DFT results

Within LDA, TaAlB (space group Cmcm) is found to have a near-Fermi-level density of states (DOS, window half-width ≈ 0.2 eV) of 0.345 states/eV per atom.
Within r2SCAN, a (10-10) slab of hexagonal AlPdTi (space group P6_3/mmc) (15.4 Å slab) is found to have a near-Fermi-level density of states (DOS, window half-width ≈ 0.2 eV) of 0.823 states/eV per atom.
Within LDA, tetragonal Zr2Sb (space group I4/mmm) is found to have a near-Fermi-level density of states (DOS, window half-width ≈ 0.2 eV) of 0.743 states/eV per atom.
Within BEEF-vdW, a (100) slab of tetragonal Ti2FeSi2 (space group P4/mbm) (12.0 Å slab) is found to have a near-Fermi-level density of states (DOS, window half-width ≈ 0.2 eV) of 0.751 states/eV per atom, a spin polarization near the Fermi level of -6.50 % and a largest atomic spin magnetic moment of 2.013 Bohr magnetons.
A (11-20) slab of rhombohedral ZnAu2PtSc4 (space group R-3m) (9.4 Å slab) was studied in HSE06, where its near-Fermi-level density of states (DOS, window half-width ≈ 0.2 eV) equals 0.632 states/eV per atom.
A (010) slab of monoclinic Hf2Se3 (space group C2/c) (22.3 Å slab) was studied in LDA, where its near-Fermi-level density of states (DOS, window half-width ≈ 0.2 eV) equals 0.501 states/eV per atom.
Within HSE06, a (10-11) slab of hexagonal Fe2BaH6 (space group P6/mmm) (12.3 Å slab) is found to have a near-Fermi-level density of states (DOS, window half-width ≈ 0.2 eV) of 0.037 states/eV per atom, a spin polarization near the Fermi level of 88.29 % and a largest atomic spin magnetic moment of 2.903 Bohr magnetons.
Within r2SCAN, a (101) slab of tetragonal PtCoZr4 (space group P4/mcc) (6.2 Å slab) is found to have a near-Fermi-level density of states (DOS, window half-width ≈ 0.2 eV) of 1.010 states/eV per atom.
The (100) surface of LaIrAl3 (space group I4mm) (6.4 Å film) was studied in HSE06, where its near-Fermi-level density of states (DOS, window half-width ≈ 0.2 eV) equals 0.503 states/eV per atom.
UCuSb2 (space group P4/nmm) was studied in optB86b-vdW+SOC, where its near-Fermi-level density of states (DOS, window half-width ≈ 0.2 eV) equals 1.473 states/eV per atom, its largest atomic spin magnetic moment equals 1.735 Bohr magnetons and its maximum absolute site-resolved orbital moment m_orb equals 2.466 Bohr magnetons.
A (11-20) slab of rhombohedral VTaHfC2 (space group R3m) (6.2 Å slab) was studied in PBEsol, where its near-Fermi-level density of states (DOS, window half-width ≈ 0.2 eV) equals 0.673 states/eV per atom.
A (100) slab of ZnAu2MgBa (~9 Å thick, outermost Au replaced by Cd) was studied in HISS, where its near-Fermi-level density of states (DOS, window half-width ≈ 0.2 eV) equals 0.552 states/eV per atom.
Within vdW-DF-cx, a (110) slab of cubic PtMgAs (space group F-43m) (10.7 Å slab) is found to have a near-Fermi-level density of states (DOS, window half-width ≈ 0.2 eV) of 0.354 states/eV per atom.
A (100) slab of tetragonal Y2CaO2 (space group I4/mmm) (9.7 Å slab) was studied in LDA (remark: doubtful), where its near-Fermi-level density of states (DOS, window half-width ≈ 0.2 eV) equals 0.639 states/eV per atom.
Within HSE03, a (100) slab of orthorhombic Al2GaAuLa (space group Imm2) (4.3 Å slab) (remark: doubtful) is found to have a near-Fermi-level density of states (DOS, window half-width ≈ 0.2 eV) of 0.417 states/eV per atom.
A (10-10) slab of trigonal In3Sb2 (space group P-3m1) (17.0 Å slab) was studied in PBEsol, where its near-Fermi-level density of states (DOS, window half-width ≈ 0.2 eV) equals 0.305 states/eV per atom.
A (100) slab of tetragonal Ir2LaB2C (space group I4/mmm) (3.8 Å slab) was studied in r2SCAN (remark: doubtful), where its near-Fermi-level density of states (DOS, window half-width ≈ 0.2 eV) equals 0.618 states/eV per atom.
Within PBEsol, a (110) slab of tetragonal ordered Hf0.5Zr1.5Au (space group P4mm) (6.9 Å slab) is found to have a near-Fermi-level density of states (DOS, window half-width ≈ 0.2 eV) of 1.514 states/eV per atom.
A (10-10) slab of hexagonal Ti5Zr (space group P-62m) (13.3 Å slab) was studied in LDA, where its near-Fermi-level density of states (DOS, window half-width ≈ 0.2 eV) equals 1.544 states/eV per atom.
The (010) surface of Ti3C2N (space group Immm) (4.3 Å film) was studied in LDA, where its near-Fermi-level density of states (DOS, window half-width ≈ 0.2 eV) equals 0.342 states/eV per atom.
A (100) slab of orthorhombic GaCu2Ni3 (space group Cmmm) (3.7 Å slab) was studied in HSEsol+SOC, where its near-Fermi-level density of states (DOS, window half-width ≈ 0.2 eV) equals 0.358 states/eV per atom.
Within HISS, a (110) slab of cubic Ga2ScLa (space group Fm-3m) (12.5 Å slab) is found to have a near-Fermi-level density of states (DOS, window half-width ≈ 0.2 eV) of 0.448 states/eV per atom.
Within PBEsol, a (110) slab of tetragonal V2Ti2HfN5 (space group I4/mmm) (8.5 Å slab) is found to have a near-Fermi-level density of states (DOS, window half-width ≈ 0.2 eV) of 0.580 states/eV per atom.
Within LDA, BaCuBi (space group I41md) is found to have a near-Fermi-level density of states (DOS, window half-width ≈ 0.2 eV) of 0.116 states/eV per atom.
A (001) slab of orthorhombic Ti3Sc (space group Pmmn) (20.9 Å slab) was studied in PBEsol, where its near-Fermi-level density of states (DOS, window half-width ≈ 0.2 eV) equals 1.265 states/eV per atom.
The (100) surface of AuAsTe (space group C2/m) (11.9 Å film) was studied in WC (remark: doubtful), where its near-Fermi-level density of states (DOS, window half-width ≈ 0.2 eV) equals 0.413 states/eV per atom.
Within r2SCAN+SOC, a (11-20) slab of hexagonal PtCaAs (space group P-6m2) (8.4 Å slab) is found to have a near-Fermi-level density of states (DOS, window half-width ≈ 0.2 eV) of 0.494 states/eV per atom.
Within WC, a (101) slab of tetragonal PtZr4Si (space group P4/mcc) (4.2 Å slab) is found to have a near-Fermi-level density of states (DOS, window half-width ≈ 0.2 eV) of 1.232 states/eV per atom.
monoclinic FeAs4 (space group C2/m) was studied in LDA, where its near-Fermi-level density of states (DOS, window half-width ≈ 0.2 eV) equals 0.122 states/eV per atom.
Within PBEsol, a (110) slab of tetragonal CuNi2Co (space group P4/mmm) (5.2 Å slab) is found to have a near-Fermi-level density of states (DOS, window half-width ≈ 0.2 eV) of 1.242 states/eV per atom, a spin polarization near the Fermi level of -73.04 % and a largest atomic spin magnetic moment of 1.936 Bohr magnetons.
Within r2SCAN, the (100) surface of MnPt5 (space group Cmmm) (7.7 Å film) is found to have a near-Fermi-level density of states (DOS, window half-width ≈ 0.2 eV) of 0.977 states/eV per atom, a spin polarization near the Fermi level of 14.56 % and a largest atomic spin magnetic moment of 4.250 Bohr magnetons.
A (110) slab of cubic ZnCuAs (space group F-43m) (6.1 Å slab) was studied in PBEsol, where its near-Fermi-level density of states (DOS, window half-width ≈ 0.2 eV) equals 0.323 states/eV per atom.